Simulation summary

Formula & System & Theory & Remark & Result \\
\hline
OH-terminated α-cristobalite SiO$_2$(101) bearing 4.9 single Si–OH groups per square nanometer & I atom (in H2ISi; bonded to Si; accepting an H bond from O) of the adsorbed product of the step O-H* + SiH2I2 → O-SiH2I* + HI, adsorbed at an areal density of 0.61/nm² & r2SCAN+rVV10 & the product may have lower forms & I-Si bond distance 2.47 Å; accepted H-bond length (H···acceptor, O donor) 2.81 Å; z − z(top heavy atom of the adsorbate-free surface) 2.5 Å \\
C$_2$H$_4$/Si(100)-(2×1)-H (one H bonded to each dimer atom) & non-dissociative adsorption, θ = 0.85 nm⁻² & HSE06-D3//r2SCAN+rVV10 & not checked against measurements; at best metastable, as a reacted form is lower in r2SCAN+rVV10 & ΔE$_{ads}$ (negative means binding) -0.21 eV \\
gaseous SnMe(vinyl) & name: methyl(vinyl)tin & ωB97X-D3(BJ) & - & distance from the Sn centre to the nearest ligand C atom 2.156 Å; maximum Sn–C distance (central atom to ligand) 2.177 Å; C–Sn–C angle 94 deg \\
shorted FeCAP made of (001)-oriented Pca21 Hf$_{0.5}$Zr$_{0.5}$O$_2$ and W(110) electrodes & 4 cation planes thick, ordered alloy, bcc W strained to fit the film, abrupt single-domain model, polarization counted from cubic fluorite, at the interface that the polarization points away from & r2SCAN+rVV10 & not checked against measurements & number of contacts per unit area between film O and electrode W atoms 18.9 per nm²; minimum distance between O in the film and W in the electrode 2.05 Å; average O(film)–W(electrode) bond length 2.17 Å; number of contacts per unit area between film Zr and electrode W atoms 13.9 per nm²; minimum distance between Zr in the film and W in the electrode 2.94 Å; average Zr(film)–W(electrode) bond length 3.43 Å \\
the reaction SiH2CH2CHCH2* → SiHCH2CHCH2* + H* on Ni/Si-terminated NiSi(111) & - & harmonic transition-state theory on RPBE//rev-vdW-DF2 & the barrier may be too low, as DFT didn't follow the whole path & log10(k$_1$/s⁻¹), forward step, T = 200 °C 8.4; log10(k$_1$/s⁻¹), forward step, T = 300 °C 9.1; log10(k$_1$/s⁻¹), forward step, T = 400 °C 9.7 \\
cleavage of the ZnCl–OAc bond in gas-phase ZnCl(OAc) & - & r2SCAN-D4//ωB97X-D3(BJ) & not checked against measurements & dissociation energy at 0 K 4.01 eV \\
the gas-phase dissociative ionization e⁻ + GeHMe3 → GeMe3⁺ + H + 2 e⁻ & - & CCSD(T)//ωB97X-D3(BJ) & not checked against measurements & minimum energy thermochemically required for the reaction at 0 K 10.00 eV \\
gaseous Hf(OH)4 & - & PBE0-D3(BJ) & - & Hf-L bond length (L bound through O) 1.926 Å; IAO net atomic charge on the central hafnium atom 1.66 e; q$_{Bader}$(Hf), central atom 2.73 e \\